Simulation summary

CdCl2-type NiO2, mobile holes (h⁺) by HSE06 + spin-orbit coupling => largest ratio of power factor to scattering time at 300 K 26 ×10¹⁰ W/(m K² s), largest ratio of power factor to scattering time at 600 K 48 ×10¹⁰ W/(m K² s), largest ratio of power factor to scattering time at 900 K 63 ×10¹⁰ W/(m K² s)
LiBa2ReN4 (P21/m), La on Ba's site, site 2e at 0.76 0.25 0.95, in the growth that favours it most by r²SCAN with HSE06 band edges (remark: further charges may be stable) => defect formation energy with EF halfway between the VBM and CBM -0.84 eV
4H-SiC, Al–B defect pair (Al_Si–B_C) by r²SCAN => lowest energy found relative to the nearest-neighbour configuration for defects 3.15 Å apart in charge state -2 -0.66 eV, lowest energy found relative to the nearest-neighbour configuration for defects 3.61 Å apart in charge state -2 -0.67 eV, lowest energy found relative to the nearest-neighbour configuration for defects 4.4 Å apart in charge state -2 -0.68 eV
monoclinic ordered Bi2Te1.5Se1.5 (#8) by r²SCAN + spin-orbit coupling (remark: The undoped crystal's own electrons and holes change the coefficient by 10 μV/K or more up to 10¹⁸ per cm³ at 300 K, up to 10¹⁹ at 600 K and up to 10²⁰ at 900 K, and the second set's often at heavier doping and lower temperature too. Those values, of which some even have their sign reversed, hang on the gap, and on giving electrons and holes the same relaxation time. r2SCAN usually makes a gap too narrow. HSE06 gives these bands a gap of 0.21 eV) => Seebeck coefficient along the maximum-conductivity direction at zero doping and T = 300 K -26 uV/K, Seebeck coefficient α without doping (second most conductive axis, T = 900 K) -49 uV/K
Co3Ru (P63/mmc) by r²SCAN + spin-orbit coupling => orbital moment of Ru for c-axis magnetisation 0.024 Bohr magnetons, Ru orbital moment for magnetization along the a axis 0.031 Bohr magnetons
hexagonal LaPdP (#194), mobile holes (h⁺) by r²SCAN + spin-orbit coupling (remark: The undoped crystal's own electrons and holes change the coefficient by 10 μV/K or more up to 10²⁰ per cm³ at 300 K, up to 10²¹ at 600 K and up to 10²¹ at 900 K, and the second set's often at heavier doping and lower temperature too. Those values, of which some even have their sign reversed, hang on the overlap, and on giving electrons and holes the same relaxation time. r2SCAN can close a real gap. HSE06 gives these bands no gap) => S (600 K, doping 1e+18 cm⁻³) -6 uV/K, S (600 K, doping 1e+19 cm⁻³) -6 uV/K
monoclinic CaMgAuGa (#12), gold-197 Mössbauer spectra by r²SCAN => Au Mössbauer ΔEQ 1.45 mm/s, gold electric field gradient (Vzz) 12.0 ×10²¹ V/m², asymmetry parameter of the electric field gradient at Au 0.95
orthorhombic Ca3Ir (#62), iridium-193 Mössbauer spectra by r²SCAN => Ir Mössbauer ΔEQ 1.36 mm/s, iridium electric field gradient (Vzz) 8.79 ×10²¹ V/m², asymmetry parameter of the electric field gradient at Ir 0.08